Computed values

[r2SCAN] NaNiH3 (Pm-3m): density = 3.60 g/cm³, energy above competing phases = -6 meV/atom, cohesive energy = 2.78 eV/atom
[BEEF-vdW] CrLaO4F (Pnma): density = 3.80 g/cm³
[r2SCAN] Re2MoSe4 (P-1): density = 8.59 g/cm³, cohesive energy = 4.98 eV/atom
[r2SCAN] B3 aluminium antimonide: density = 4.19 g/cm³, energy above competing phases = -270 meV/atom, cohesive energy = 3.34 eV/atom [lab value: density 4.218 g/cm³ (sphalerite), cohesive energy 3.6 eV per atom (enthalpy of atomisation)]
[r2SCAN] Pt3Mg6Gd (P63/m): density = 7.26 g/cm³, energy above competing phases = 26 meV/atom, cohesive energy = 3.87 eV/atom, states at Fermi level = 0.33 per eV per atom
[r²SCAN+rVV10] Ag3Tl2KS3 (P4/nmm): density = 6.94 g/cm³, energy above competing phases = 32 meV/atom, cohesive energy = 3.14 eV/atom
[r2SCAN] thiospinel Rh2CoS4 (Fd-3m): density = 5.51 g/cm³, energy above competing phases = -18 meV/atom, cohesive energy = 4.53 eV/atom
[PBE] inverse perovskite InSm3N: density = 7.92 g/cm³, energy above competing phases = -113 meV/atom, states at Fermi level = 0.37 per eV per atom
[r2SCAN] Li4Mo3O11 (C2), no spin: density = 3.00 g/cm³, cohesive energy = 5.25 eV/atom
[r²SCAN+rVV10] Cu2CsCl3 (Cmcm): density = 4.10 g/cm³, cohesive energy = 3.37 eV/atom
[r2SCAN] CdCaO2 (I41/amd): density = 5.74 g/cm³, energy above competing phases = -6 meV/atom, cohesive energy = 4.46 eV/atom
[r2SCAN] KNiRuF7 (Imma): density = 3.79 g/cm³, energy above competing phases = 27 meV/atom, cohesive energy = 4.12 eV/atom
[r2SCAN] Ir2Na2K4O7 (C2/m): density = 4.47 g/cm³, energy above competing phases = 36 meV/atom, cohesive energy = 4.00 eV/atom
[r²SCAN+rVV10] NaMnP (Pnma): density = 3.42 g/cm³, energy above competing phases = 77 meV/atom, cohesive energy = 3.34 eV/atom [lab value: NaMnP (Cu2Sb type, P4/nmm): density 3.13 g/cm³ (measured density)]
[r²SCAN+D4] zirconium tritelluride (P21/m): density = 6.58 g/cm³, energy above competing phases = -10 meV/atom, states at Fermi level = 0.30 per eV per atom [lab value: density 6970 kg/m³]
[r²SCAN+U+rVV10] Mn3Na2I8 (R-3m): density = 4.43 g/cm³, energy above competing phases = 40 meV/atom